Relaxed structures from a DFT study of a free-standing (101) film of 6 cation layers cut from rutile (P42/mnm) GeO2; 2×1 cell, with 2 × (O added as a peroxide) on each face per 46 Å² cell

They can include metastable forms, forms that only their symmetry keeps from distorting, and reference structures, such as a clean host or a free molecule. Many lattices were held, and may come from another functional. Learned potentials proposed many of the starting structures, and made any amorphous part.

A film (24 Ge and 52 O atoms), relaxed in r2SCAN+rVV10:
76
Lattice="8.8083 0 0 0 5.2593 0 0 0 29.2" pbc="T T F"
O 6.179 4.406 7.024
O 5.681 3.05 7.128
O 7.815 1.013 7.693
O 3.708 1.273 7.714
O 3.025 3.892 7.742
O 0.123 3.794 8.162
Ge 4.359 2.806 8.373
Ge 6.493 0.044 8.547
Ge 2.7 0.119 8.547
Ge 8.671 2.103 8.683
O 1.452 1.458 9.191
O 5.727 1.512 9.345
O 0.961 4.198 9.306
O 5.25 4.162 9.4
O 7.478 0.032 10.206
O 3.525 2.71 10.234
O 3.103 0.082 10.317
O 7.966 2.617 10.275
Ge 6.549 1.506 10.998
Ge 2.24 1.587 10.985
Ge 4.408 4.129 11.027
Ge 8.797 4.184 10.955
O 0.858 0.445 11.683
O 1.341 3.066 11.702
O 5.271 0.383 11.771
O 5.747 3.023 11.75
O 7.953 4.242 12.635
O 3.058 1.626 12.672
O 7.455 1.602 12.657
O 3.542 4.243 12.687
Ge 0.001 0.487 13.371
Ge 4.401 0.489 13.418
Ge 2.197 3.121 13.4
Ge 6.61 3.106 13.404
O 0.853 1.992 14.117
O 1.347 4.625 14.12
O 5.742 4.609 14.145
O 5.255 1.987 14.154
O 7.951 0.556 15.05
O 3.545 0.551 15.088
O 3.051 3.178 15.084
O 7.464 3.193 15.059
Ge 4.398 2.056 15.833
Ge 8.806 2.054 15.786
Ge 2.201 4.682 15.804
Ge 6.597 4.697 15.8
O 1.34 0.919 16.532
O 5.751 0.942 16.547
O 0.856 3.561 16.517
O 5.252 3.561 16.569
O 7.935 2.162 17.433
O 3.54 2.1 17.521
O 3.056 4.737 17.503
O 7.459 4.781 17.454
Ge 2.158 0.959 18.22
Ge 6.657 1.039 18.205
Ge 4.408 3.621 18.247
Ge 8.798 3.677 18.177
O 1.295 2.465 18.886
O 5.239 5.187 18.929
O 5.727 2.515 18.997
O 0.871 5.097 18.969
O 7.955 3.645 19.804
O 7.477 1.037 19.859
O 3.434 3.607 19.898
O 2.944 1.088 20.012
Ge 4.534 0.443 20.521
Ge 1.698 2.431 20.656
Ge 6.709 2.507 20.654
Ge 0.036 5.004 20.829
O 4.271 4.011 21.042
O 0.689 1.278 21.488
O 5.389 1.535 21.509
O 1.37 3.918 21.46
O 7.523 4.761 22.075
O 7.012 3.41 22.176
